Computed values

When the (0 1 0) facet of Zn₂Ba₃As₄ (C2/m) (t_film = 4.5 Å) is calculated with PBE+D3(BJ), the E_vac − E_CBM is 2.28 eV.

We ran rev-vdW-DF2 on a sheet of WSeTe (P-3m1) (1 layer) (remark: doubtful) and found that its E_vac − E_CBM is 4.09 eV.

We ran DFT-PBEsol on the (1 1 0) facet of rock-salt ZnO (Fm3̄m) (t_film = 6.0 Å) and found that its E_vac − E_CBM is 5.24 eV. As measured, ZnO (P63mc) has an electron affinity of 4.2 eV.

When the (0 1 0) facet of Al₂GaP₃ (Imm2) (t_film = 17.4 Å) is calculated with DFT-r2SCAN, the E_vac − E_CBM is 4.36 eV.

When a free-standing 2D crystal of Ga₂AlN₃ (Fmm2) (1 layer thick) is calculated with r²SCAN+rVV10, the E_vac − E_CBM is 2.49 eV.

When the (112̄0) facet of Zn₂CdTe₃ (P3m1) (t_film = 6.5 Å) is calculated with DFT (LDA), the E_vac − E_CBM is 3.98 eV.

When the (1 1 1) facet of diamond (C) (slab thickness 10.3 Å, H-passivated) is calculated with HSE06@PBE, the E_vac − E_CBM is 0.68 eV.

We ran DFT-PBE on the (001) surface of β-TaNO (P21/c) (7.7 Å film) and found that its E_vac − E_CBM is 4.84 eV.